Q: What does rev-vdW-DF2 give for h-BN (P63/mmc, #194) (-0.5% biaxial strain in the (0001) plane)?
A: The m_e* is 0.52 m₀.